Computed values

When B bound to the Al vacancy in Al₂Au (space group Fm3̄m, #225) (B next to 7 Al and 1 Au, one Au atom moved from its own site to a site of Al) is calculated with r2SCAN meta-GGA (remark: not checked against measurements; the lowest interstitial has a host atom off its site, which may take a high barrier to reach), the binding energy of interstitial B to the vacancy (positive if they attract, without zero-point energy) is 2.24 eV and the binding energy of interstitial B to the vacancy (positive if they attract, with zero-point energy) is 2.23 eV.
When a Ga atom (bonded to 5 O at 1.89 to 1.96 Å) in a-Ga-Zn-O (cation ratio Ga:Zn = 2:1) (defect-free, quenched sample 6) is calculated with LAK on r²SCAN geometries (remark: such values missed their lab check; a learned potential made the glass), the quadrupole coupling C_Q of ⁷¹Ga is -8.0 MHz.